crystal	system	theory	remark	harmonic wavenumber [cm-1]
Q³ α-cristobalite SiO$_2$(101) surface (4.9 SiOH nm⁻²)	band of the bend of OH bonded to Si (one mode per cell) at the reacting site after the step O-HfCl(OH)2* + H2O → O-Hf(OH)3* + HCl (earlier: HfCl4 binds at O-H and loses Cl as HCl, then H2O replaces the grafted group's Cl with OH, releasing HCl (twice)), 1.6 nm² surface cell	DFT (PBEsol)	such values missed their lab check in r2SCAN+rVV10; the product may have lower forms	1107